Simulation summary

Rb2CdF2Br2 in I4/mmm, on the lattice of Rb2CdF2Cl2 | r²SCAN+D3(BJ) | calculated smallest valence-to-conduction band gap at the same k-point: 4.031 eV
TiHf2Nb3C3 in R3, No. 146 | PBEsol | minimum optical phonon frequency ω_min at the Γ point (imaginary modes negative): 138.1 cm^-1
PtNiAl2 in I-4m2, No. 119 | r2SCAN | resistivity–mean free path product in the basal plane: 11.60 10⁻¹⁶ Ω m² | bulk resistivity × MFP, c direction: 20.25 10⁻¹⁶ Ω m²
SnSiO4 in I-4, No. 82 | DD-r²SCANH | calculated band gap: 7.8 eV
CoNiW2As4 in P-3m1, No. 164 | r2SCAN | minimum optical phonon frequency ω_min at the Γ point (imaginary modes negative): 84.31 cm^-1
BaSr3Ni4Si4 in I4mm, No. 107, P = 1 GPa | r2SCAN | N(E) within ~0.4 eV of EF: 0.639 states/eV per atom
Zr4InB2Se in P-6m2, No. 187 | r2SCAN | calculated band gap: 0.0 eV
AgCu2PS4 in Pmn2_1, No. 31, +1.6% [010] uniaxial strain | r²SCANh | calculated band gap: 2.3 eV
PtPdCo2 in Cmmm, No. 65 | r2SCAN | lattice parameter along the a axis: 5.326 angstrom | cell length b: 7.469 angstrom | unit-cell edge length c: 2.663 angstrom | ρ_calc: 13.15 g/cm3 | mean nearest-neighbour (NN) spacing: 2.652 angstrom | mean interatomic distance between cobalt and its 12 nearest neighbouring atoms: 2.655 angstrom
TiAl3 in Pmmm, No. 47 | BEEF-vdW (remark: without LO-TO splitting) | highest optical phonon frequency at Γ: 333 cm^-1
B2NP in I-42d, -1% uniaxial strain along [100] | GFN1-xTB (tight binding) | strain energy: 1.084 meV atom⁻¹ | uniaxial stress (tension positive): -3.997 GPa
MgLaNi2Si2 in P-3m1, No. 164 | LDA | average volume per atom: 16 Å^3/atom
LaCo3Pd2 in Cmmm, No. 65 | r2SCAN | minimum optical phonon frequency ω_min at the Γ point (imaginary modes negative): 69.20 cm^-1
NbVRu in I4mm | HSE06 | compression modulus: 250 GPa
ZrSe in P-6m2, No. 187, at the lattice parameters of ZrTe | r2SCAN | N(E) within ~0.2 eV of EF: 0.119 states/eV per atom
TaZrCN in P63mc | WC | N(E) within ~0.2 eV of EF: 0.260 states/eV per atom
MgRuGe2O6 in C2/m, on the lattice of MgRuPb2O6 | r2SCAN (remark: doubtful) | minimum optical phonon frequency ω_min at the Γ point (imaginary modes negative): -95.44 cm^-1
RhPt3Zn4 in P4/mmm, No. 123, [100]–[001] shear strain: +4.5% | HSE06 | calculated band gap: 0.0 eV
TlCdBiCl6 in P312, No. 149 | PET-OMAD-S (machine-learned potential) | average volume per atom: 31 Å^3/atom
CdZn4S2Te3 in R3m, No. 160, (10-10)-plane biaxial strain: -1.6% | Stillinger-Weber (force field) (remark: without LO-TO splitting) | highest optical phonon frequency at Γ: 424 cm^-1
Rb2TaSCl5 in I4mm, No. 107 | rSCAN | calculated smallest valence-to-conduction band gap at the same k-point: 2.671 eV
AgHg2BSe4 in I-4, No. 82 | r2SCAN | lattice parameter along the a axis: 5.808 angstrom | unit-cell edge length c: 11.45 angstrom | ρ_calc: 7.186 g/cm3 | mean nearest-neighbour (NN) spacing: 2.303 angstrom | minimum first-shell distance around Hg: 2.675 angstrom | distance from mercury to the furthest atom in its first coordination sphere: 2.732 angstrom
Rb2ZnF4 in I4/mmm, on the lattice of Rb2CdF4 | r2SCAN (remark: doubtful: two programs disagree under PBEsol) | minimum optical phonon frequency ω_min at the Γ point (imaginary modes negative): 57.69 cm^-1
Ru2O5 in C2/m, No. 12 | TM | N(E) within ~0.2 eV of EF: 0.406 states/eV per atom
Hf3Mo in Immm | r²SCAN+SOC | N(E) within ~0.2 eV of EF: 0.869 states/eV per atom | average vF: 3.747 10⁵ m/s
ZnHgTi2O6 in R3, No. 146 | BLYP | average volume per atom: 12 Å^3/atom
Au2CuAgIn8 in I4/mmm, No. 139 | BEEF-vdW | E_f: -0.1 eV/atom
Ag2Cu3Zn in P4/mmm, No. 123 | WC | calculated band gap: 0.0 eV
ScZrSnN in P6_3mc, No. 186 | PBEsol | E_f: -1.4 eV/atom
Sn3Hg2PbS6 in P-31m | vdW-DF3-opt2 | E_f: -0.4 eV/atom
PoAl2S4 in I4/m, No. 87 | r2SCAN | E_f: -0.9 eV/atom
MgSiO3 in C2/m, +0.8% biaxial strain in the (001) plane | PET-OMAD-S+D3(BJ) (machine-learned potential) | strain energy: 1.266 meV atom⁻¹ | half-trace of the in-plane stress tensor (compression negative): 2.524 GPa